Calculated properties

alpha′-gallium(III) sulfide in #9; r²SCAN+rVV10; electrons' least distance to the next band, among the states near their edge: 0.38 eV; electron mass in the lightest direction: 0.23 mₑ; electron mass in the heaviest direction: 0.34 mₑ; distance from the electrons' edge to the other spin's: 0.00 eV; electrons' distance to the next band at their edge: 0.45 eV; holes' least distance to the next band, among the states near their edge: 0.50 eV
AsS<sub>3</sub> in #199; r²SCAN+rVV10; electrons' least distance to the next band, among the states near their edge: 0.29 eV; electron mass in the lightest direction: 2.08 mₑ; electron mass in the heaviest direction: 2.08 mₑ; distance from the electrons' edge to the other spin's: 0.00 eV; electrons' distance to the next band at their edge: 0.44 eV; holes' least distance to the next band, among the states near their edge: 0.00 eV
Ac<sub>3</sub>CuSiSe<sub>7</sub> in #173; r²SCAN+rVV10; electrons' least distance to the next band, among the states near their edge: 0.44 eV; electron mass in the lightest direction: 0.55 mₑ; electron mass in the heaviest direction: 0.93 mₑ; distance from the electrons' edge to the other spin's: 0.00 eV; electrons' distance to the next band at their edge: 0.66 eV; holes' least distance to the next band, among the states near their edge: 0.00 eV
SrSnF<sub>6</sub> in #148; r²SCAN (remark: or more); electrons' least distance to the next band, among the states near their edge: 5.00 eV; electrons' distance to the next band at their edge: 5.00 eV; hole mass in the heaviest direction: 50 mₑ
ZnBe<sub>4</sub>Se<sub>4</sub>S in #4; r²SCAN+rVV10; electrons' least distance to the next band, among the states near their edge: 0.07 eV; electron mass in the lightest direction: 0.34 mₑ; electron mass in the heaviest direction: 1.19 mₑ; distance from the electrons' edge to the other spin's: 0.00 eV; electrons' distance to the next band at their edge: 0.40 eV; holes' least distance to the next band, among the states near their edge: 0.01 eV
Cs<sub>2</sub>GeSe<sub>3</sub> in #12; r²SCAN+rVV10; electrons' least distance to the next band, among the states near their edge: 0.42 eV; electron mass in the lightest direction: 1.34 mₑ; electron mass in the heaviest direction: 3.46 mₑ; distance from the electrons' edge to the other spin's: 0.00 eV; electrons' distance to the next band at their edge: 0.75 eV; holes' least distance to the next band, among the states near their edge: 0.01 eV
TlAl<sub>3</sub>(BO<sub>3</sub>)<sub>4</sub> in #155; r²SCAN+rVV10 (remark: or more); electrons' least distance to the next band, among the states near their edge: 5.00 eV; electrons' distance to the next band at their edge: 5.00 eV; hole mass in the heaviest direction: 50 mₑ
ordered ZnBe<sub>4</sub>Se<sub>3.5</sub>S<sub>1.5</sub> in #1; r²SCAN+rVV10; electrons' least distance to the next band, among the states near their edge: 0.10 eV; electron mass in the lightest direction: 0.31 mₑ; electron mass in the heaviest direction: 0.49 mₑ; electrons' distance to the next band at their edge: 0.11 eV; holes' least distance to the next band, among the states near their edge: 0.00 eV; hole mass in the lightest direction: 0.36 mₑ
Y<sub>3</sub>AgSiSe<sub>7</sub> in #146; r²SCAN+rVV10; electrons' least distance to the next band, among the states near their edge: 0.71 eV; electron mass in the lightest direction: 0.76 mₑ; electron mass in the heaviest direction: 0.77 mₑ; distance from the electrons' edge to the other spin's: 0.00 eV; electrons' distance to the next band at their edge: 1.19 eV; holes' least distance to the next band, among the states near their edge: 0.18 eV
SrMgS<sub>2</sub> in #166; r²SCAN+rVV10; electrons' least distance to the next band, among the states near their edge: 1.69 eV; electron mass in the lightest direction: 0.44 mₑ; electron mass in the heaviest direction: 0.45 mₑ; distance from the electrons' edge to the other spin's: 0.00 eV; electrons' distance to the next band at their edge: 1.71 eV; holes' least distance to the next band, among the states near their edge: 0.15 eV
CaMgS<sub>2</sub> in #227; r²SCAN+rVV10; electrons' least distance to the next band, among the states near their edge: 0.16 eV; electron mass in the lightest direction: 0.50 mₑ; electron mass in the heaviest direction: 0.50 mₑ; distance from the electrons' edge to the other spin's: 0.00 eV; electrons' distance to the next band at their edge: 0.17 eV; holes' least distance to the next band, among the states near their edge: 0.00 eV
MgSnF<sub>6</sub> (magnesium hexafluorostannate) in #148; r²SCAN+rVV10 (remark: or more); electrons' least distance to the next band, among the states near their edge: 5.00 eV; electrons' distance to the next band at their edge: 5.00 eV